## TiCu3Al in Cmcm, No. 63
DFT-PBEsol results
lowest zone-center optical phonon frequency (negative if imaginary): 65.46 cm-1

## hexagonal dicerium trioxide, -1.5% (11-20) biaxial strain
DFT-PBEsol results
remark: doubtful
average DOS within approximately ±0.2 eV of the Fermi level: 1.653 states/eV per atom